First-principles data

Formula & Space group & Theory & Result \\
\hline
dithallium trisulfide & Cmc2$_{1}$, orthorhombic & HSE06 & calculated band gap 1.4 eV \\
Sc3InS6 & R3 & r²SCAN & bulk modulus K 86 GPa \\
Sr4SnN4 & P-1 & strained cells' stresses (r2SCAN+U) & longitudinal elastic stiffness given to AMSET 120 GPa \\
Cd$_{4}$BeS$_{5}$ & I$\bar{4}$, tetragonal & r²SCAN & volume 23 A^3/atom \\